Crystal & Space group & Case & Theory & Remark & ρ_0 [micro-ohm cm] & ρ_res/c (c = defect concentration) [μΩ cm per % of sites] \\
\hline
tetragonal Al₃Ti & I4/mmm & randomly located carbon interstitial defects (C_i), D022 structure, 6.2 per 100 lattice sites, atoms at rest, averaged over directions & PBEsol + Kubo-Greenwood & not checked against measurements; the extrapolation to zero broadening is over 20% unsure & 60.2 & 9.6 \\
tetragonal CuAl₂ & I4/mcm & random substitution of aluminum by titanium, 11.9 per 100 lattice sites, or 18% of the Al sites, atoms at rest, averaged over directions & r2SCAN + Kubo-Greenwood on PBEsol geometries & - & 105 & 8.8 \\